Computed values

NbOCl3 (P-421m) by HSE06 hybrid DFT -> calculated min. direct gap 4.19 eV
Li3AlF6 (R3) by PBEsol, of the electrons alone, at long wavelengths -> refraction index 1.426, birefringence Δn 0.002; vs experiment: Li3AlF6 (Pna21): refractive index 1.3714
Sr2AgPBr2 (R-3m) by r²SCAN+rVV10 -> calculated Kane energy at the minimum direct band gap 6.07 eV
KCa4Ta3S12 (I-42d) by r2SCAN meta-GGA -> calculated Kane energy at the minimum direct band gap 0.42 eV
K2Pd3O4 (R-3m) by r2SCAN meta-GGA -> net magnetization 0.00 μB/atom
CsCrCl3 (I4/mcm) by HSE06+D3 -> calculated band-gap energy 2.98 eV
RbTaO2(OH)2 (P31m) by r2SCAN meta-GGA -> net magnetization 0.00 μB/atom
RbHSeO3 (P1) by r2SCAN meta-GGA -> net magnetization 0.00 μB/atom
LiNbO3-type ZnTiO3 (R3c) by r²SCAN+rVV10 -> density ρ 5.27 g/cm^3, energy relative to competing phases 25 meV per atom, cohesive energy per atom 5.71 eV/atom; vs experiment: ZnTiO3 (R-3): density 5.16 g/cm³
ScNiSi2 (Cmcm) by r2SCAN meta-GGA -> density ρ 4.51 g/cm^3, energy relative to competing phases -10 meV per atom, total density of states (TDOS) at EF 0.35 per eV per atom
SbOF (Pca21) by r²SCAN+D4 -> heat of formation -1.90 eV/atom
SrCd2Bi2 (P-3m1) by HSE06 with spin-orbit coupling -> bandgap calculated using HSE06 with SOC 0.00 eV, signed inversion gap at the HSE06 level (positive if normal, negative if inverted) -0.81 eV, topological bandgap Eg,topo (HSE06) 0.00 eV